hydroxylated (101) face of α-cristobalite SiO$_2$ with 4.9 OH nm⁻² present as single silanols, band of the Hf-C stretch of CH3 bonded to Hf (mixed with the Hf-O stretch of O bonded to C and Hf; one mode per cell) at the reacting site after the step O-H* + Hf(MeCp)2Me(OMe) → O-Hf(MeCp)Me(OMe)* + MeCpH, A$_{cell}$ = 1.6 nm²
functional: PBEsol
remark: such values missed their lab check in r2SCAN+rVV10; the product may have lower forms
harmonic wavenumber: 483 cm-1